Simulation summary

gas-phase reaction CuCp(OH2) → CuCp + H2O by a collision-limit estimate on ωB97M(2)//PBE0-D3(BJ) (remark: not checked against measurements) => log10 of the upper limit to the high-pressure-limit rate constant (s⁻¹) at 200 °C 6.0, log10 of the upper limit to the high-pressure-limit rate constant (s⁻¹) at 300 °C 7.8, log10 of the upper limit to the high-pressure-limit rate constant (s⁻¹) at 400 °C 9.0
SiH(NMe2)3 adsorbed on bare Si(100), with buckled dimers (p(2×2)), intact molecule, surface coverage 0.85 nm^-2 by rev-vdW-DF2//r2SCAN+rVV10 (remark: the same calculation in r2SCAN+rVV10 missed its lab check; at best metastable, as a reacted form is lower in r2SCAN+rVV10) => adsorption energy E_ads (negative = exothermic) -1.93 eV
the gas-phase reaction Hf(N(CH3)2)4 + Si(NH2)4 → Hf(NHSi(NH2)3)(N(CH3)2)3 + HN(CH3)2, second reactant: a molecular model of an amino group; surface modeled: silicon nitride by ωB97X-D3(BJ) => new H–N bond length in the second product 1.01 Å, H-N Mayer BO (bond formed, product 2) 0.98
the reaction HCN* → CH* + N* on Al/Co-terminated CoAl(110) by r2SCAN+rVV10//rev-vdW-DF2 (remark: the same calculation in rev-vdW-DF2 missed its lab check; the slab's lower magnetic state isn't used) => energy barrier for the surface reaction from the adsorbed initial state 1.75 eV, transition-state energy relative to the gas-phase reactant -0.92 eV
tricarbonyl(1,3-cyclohexadiene)ruthenium adsorbed on Ru(0001), with a quarter layer of O in hcp hollows (2×2), intact molecule, surface coverage 0.99 nm^-2 by r2SCAN+rVV10 => min d(Ru–Ru) (adsorbate–substrate) 2.72 Å, shortest bond from adsorbate C to surface Ru 2.16 Å, shortest bond from adsorbate O to surface Ru 2.15 Å, largest change in carbon-oxygen bond length on adsorption 0.096 Å, largest change in ruthenium-carbon bond length on adsorption 0.082 Å, largest C-C bond length change, adsorbed minus free molecule -0.011 Å
single Cr atom on free-standing graphene with a V_C monovacancy, 6% biaxial tensile strain by rev-vdW-DF2 on r2SCAN+rVV10 geometries (remark: not checked against measurements; leaving the opening costs more) => trans-sheet penetration energy barrier measured from the as-landed position 1.09 eV
AlF adsorbed on W(110) by rev-vdW-DF2 => shortest Al–W bond length between adsorbate and surface 2.63 Å, length of the Al–F bond in the adsorbed state 1.66 Å
F-43m GaAs with [Te_As] = 1.4×10²¹ cm⁻³ (6.25% of As sites), neutral dopants arranged periodically, fixed undoped r2SCAN cell, without spin-orbit interaction by HSE06 on r2SCAN geometries (remark: not checked against measurements) => penetration of the Fermi level into the rigid conduction band of the undoped host filled with as many electrons 0.851 eV, rigid-band density of states at the Fermi level of the undoped host at the same electron concentration 7.5e+21 per eV per cm³